Simulation summary

compound, space group, method, remark, formation energy referenced to the Pmmm phases of PtHg4Cu3 and PtAg4Cu3 [meV/atom]
Ag2 Cu3 Hg2 Pt1, Pmmm, DFT-PBEsol, doubtful: the cell and its end members may not have kept one structure, -27.27